According to r2SCAN+rVV10, MoO2Cl2 adsorbed on a full inhibitor layer of pinacolborane (bound by HBpin + H* → BC6H12O2* + H2; 2.8 per nm²), less one molecule per cell, on a-SiO₂ with a surface OH coverage of 4.1 per nm² (cell footprint 1.45 nm²) (remark: one patch of a glass that a learned potential made; the slab has a lower form) has a shortest adsorbate–surface Mo–O distance (Mo of the adsorbate, O of the surface) of 3.09 Å, a height of the precursor Mo atom above the topmost heavy atom of the undisturbed layer of -2.8 Å and a net charge of the adsorbed molecule by Bader charge analysis of -0.01 e. According to r2SCAN+rVV10, MoO2Cl2 adsorbed on wurtzite ZnO(0001) surface hydroxylated with 5.6 OH/nm² at bridging sites (cell footprint 1.08 nm²) (remark: includes a rearrangement of the surface; the polar slab has an unscreened field) has a shortest adsorbate–surface Mo–O distance (Mo of the adsorbate, O of the surface) of 1.79 Å, a shortest adsorbate–surface Cl–Zn distance (Cl of the adsorbate, Zn of the surface) of 2.34 Å, a shortest adsorbate–surface O–Zn distance (O of the adsorbate, Zn of the surface) of 2.00 Å, a maximum Mo-Cl bond elongation upon adsorption of 18 % and a net charge of the adsorbed molecule by Bader charge analysis of -0.46 e. At the r2SCAN+rVV10 level, MoO2Br2 adsorbed on a full inhibitor layer of acetylacetone (enol) (bound by Hacac + OH* → C5H7O2* + H2O; 3.6 per nm²), less one molecule per cell, on a-Al₂O₃ with a surface OH coverage of 7.2 per nm² (cell footprint 1.11 nm²) (remark: one patch of a glass that a learned potential made; the slab has a lower form) shows a shortest adsorbate–surface Mo–O distance (Mo of the adsorbate, O of the surface) of 2.06 Å, a height of the precursor Mo atom above the topmost heavy atom of the undisturbed layer of -1.9 Å and a net charge of the adsorbed molecule by Bader charge analysis of -0.20 e. According to r2SCAN+rVV10, MoCl5 adsorbed on amorphous WO3 with 4.1 OH per nm² (a model of tungsten's native oxide) (1.46 nm² cell) (remark: one patch of a glass that a learned potential made) has a shortest adsorbate–surface Mo–O distance (Mo of the adsorbate, O of the surface) of 1.78 Å, a shortest adsorbate–surface Cl–W distance (Cl of the adsorbate, W of the surface) of 2.46 Å, a shortest adsorbate–surface Cl–H distance (Cl of the adsorbate, H of the surface) of 2.29 Å, a maximum Mo-Cl bond elongation upon adsorption of 17 % and a net charge of the adsorbed molecule by Bader charge analysis of -0.25 e.